Computed values

| compound | symmetry | system | method | remark | mean electron effective mass [m_e] | measured |
|---|---|---|---|---|---|---|
| AlIn3O6 | No. 8 | - | r2SCAN+D3(BJ) | - | 0.23 | - |
| KGaF4 (potassium tetrafluorogallate) | No. 119 | - | DFT (PBEsol) | - | 0.68 | - |
| γ-silicon nitride | - | under 8 GPa pressure | DFT (PBE) | - | 0.39 | Si3N4 (amorphous): electron mass = 0.5 m_e (film, approximate value) |
| CaH4ZnO4 | - | 2D sheet | GLLB-SC | - | 0.59 | - |
| rock-salt magnesium oxide | - | +1.5% uniaxial strain parallel to [110] | PBE+D3(BJ) | - | 0.35 | - |
| Ga3AlIn2N6 | P31m | +3% uniaxial strain along [1-100], other dimensions held | PW91 | - | 0.13 | - |
| ZrO2 (zirconia) | No. 137 | -1.5% (100) biaxial strain | DFT (PBE) | - | 0.79 | - |
| Si3C5 | No. 215 | - | DFT-LDA | - | 0.57 | - |
| 51R-silicon carbide | - | +0.75% uniaxial strain parallel to [0001] | DFT (PBEsol) | - | 0.48 | unstrained SiC (phase not stated): electron mass = 0.6 m_e |
| In2GaAlO6 | No. 8 | +3% (001) biaxial strain | DFT (PBEsol) | - | 0.20 | - |
| In4Se3S | P3m1 | - | PBE+D3(BJ) | - | 0.08 | - |
| Mo4SeTe7 | No. 6 | - | GLLB-SC | doubtful | 0.53 | - |
| SnSi7C8 | Cm | +4.5% shear strain between [001] and [010] | DFT (PBEsol) | - | 0.35 | - |
| cassiterite (tin dioxide) | - | -2% uniaxial strain parallel to [100] | DFT (PBEsol) | - | 0.18 | unstrained SnO2 (rutile, P42/mnm): electron mass = 0.24 m_e |
| TaNb2VO10 | No. 38 | - | DFT (PBE) | doubtful | 1.05 | - |
| SnSi4C5 | No. 160 | - | r2SCAN meta-GGA | - | 0.39 | - |
| MgLa2O4 | I4/mmm | - | DFT (PBEsol) | - | 0.55 | - |
| La2O3 | Ia-3 | on the lattice of Gd2O3 | r2SCAN meta-GGA | - | 0.73 | - |
| CuAgCl2 | No. 115 | - | DFT (PBEsol) | doubtful: the gap is so narrow that the bands may be inverted | 0.16 | - |
| Zn6SeTe5 | No. 156 | +1% uniaxial strain parallel to [1-100] | vdW-DF-cx | - | 0.12 | - |
| ZnAl2O4 spinel | Fd-3m | +1.5% biaxial strain in the (001) plane | GLLB-SC | - | 0.39 | - |
| CaPbTi2O6 | No. 25 | - | DFT (PBE) | doubtful | 1.00 | - |
| MgSnO2 | No. 99 | in the unit cell of CdSnO2 | DFT-LDA | - | 0.48 | - |
| K2AuYCl6 | No. 225 | - | LAK | doubtful | 0.43 | - |